When F6GeNi (R-3) is calculated with r²SCAN+U, the per-atom electron population of the occupied Ni(3d) states is 8.1, the occupied Ni 3d band center relative to the valence band maximum is -1.35 eV, the per-atom electron population of the occupied Ge(4s) states is 0.5, the occupied Ge 4s band center relative to the valence band maximum is -7.88 eV, the per-atom electron population of the occupied Ge(4p) states is 0.7 and the occupied Ge 4p band center relative to the valence band maximum is -4.96 eV.

When CaCu3(P2O7)2 (P21/c) is calculated with r2SCAN, the nearest-neighbour bond length d(P–O) is 1.51 Å, the nearest-neighbour bond length d(Cu–O) is 1.94 Å and the nearest-neighbour bond length d(Ca–O) is 2.36 Å.

When IrTa3V8 (R3m) is calculated with r2SCAN, the per-atom electron population of the occupied Ta(5d) states is 4.0, the occupied Ta 5d band center relative to the Fermi level is -1.98 eV, the per-atom electron population of the occupied V(3d) states is 4.0, the occupied V 3d band center relative to the Fermi level is -1.66 eV, the per-atom electron population of the occupied Ir(5d) states is 7.8 and the occupied Ir 5d band center relative to the Fermi level is -3.43 eV.

We ran r2SCAN on YCo4Sb2 (P42/mnm) and found that its bare plasma frequency ωpl is 2.46 eV, its rms electron group velocity at EF is 2.84 ×10⁵ m/s, its electrical resistivity times electron MFP is 30.3 ×10⁻¹⁶ Ω m², its plasma frequency along the direction where it is lowest is 1.73 eV, its max. plasma freq. is 3.50 eV and its resistivity × MFP along the best axis is 15.6 ×10⁻¹⁶ Ω m².

When CaNi2Ga2B (P4/mmm) is calculated with r2SCAN, the real part ε1 of the complex permittivity for 633 nm light is 3.0 and the optical dielectric constant (imaginary part, 633 nm) is 13.

When Au4InLa2Si3 (P-4m2) is calculated with r2SCAN, the per-atom electron population of the occupied La(5d) states is 2.2, the occupied La 5d band center relative to the Fermi level is -2.75 eV, the per-atom electron population of the occupied La(4f) states is 0.2, the occupied La 4f band center relative to the Fermi level is -2.08 eV, the per-atom electron population of the occupied Au(5d) states is 9.5 and the occupied Au 5d band center relative to the Fermi level is -5.51 eV.

We ran r2SCAN on Sc3Ni7Ga2 (R-3m) and found that its volume per atom is 13.6 Å³ per atom.

We ran r2SCAN on PdGeTe (P213) and found that its incompressibility is 96 GPa.

When AcPr2S6Tl3 (C2/m) is calculated with r²SCAN+rVV10, the Vzz at the Ac nucleus is 13.8 ×10²¹ V/m² and the EFG asymmetry parameter η at the Ac site is 0.16.

We ran r²SCAN+U on MnNbO8Ti2 (Cmmm) and found that its formation energy from the elements is -2.93 eV/atom.

We ran r2SCAN on GaH4Na (Cmcm) and found that its Vzz at the Na nucleus is -0.24 ×10²¹ V/m², its EFG asymmetry parameter η at the Na site is 0.78, its Na quadrupolar coupling magnitude is 0.592 MHz, its highest nuclear quadrupole resonance frequency of sodium is 0.325 MHz, its Vzz at the Ga nucleus is 1.45 ×10²¹ V/m² and its EFG asymmetry parameter η at the Ga site is 0.79.

We ran r2SCAN on CrMn2V (P4/mmm) (remark: metallic, and in good metals electrons carry most of the heat) and found that its Pugh's ductility index (B/G) is 1.10, its speed of longitudinal sound waves is 5.79 km/s, its S-wave velocity VS is 3.71 km/s, its average acoustic velocity is 4.07 km/s, its Debye temperature θD is 505 K and its κL,min is 1.3 W/m-K.

We ran r²SCAN+rVV10 on K3S6Tl2U (P-1) and found that its unsigned on-site spin magnetic moment (U, w/ SOC) is 0.51 Bohr magnetons.

When Th5Sn4 (P63/mcm) is calculated with r2SCAN, the density of states at the Fermi energy including spin-orbit interaction is 0.66 per eV per atom.

When AgBrH (Fmmm) is calculated with r²SCAN+rVV10, the volume per atom is 21.6 Å³ per atom.

We ran r2SCAN on RhSn4 (Ccce) and found that its ρλ along the worst axis is 21.8 ×10⁻¹⁶ Ω m².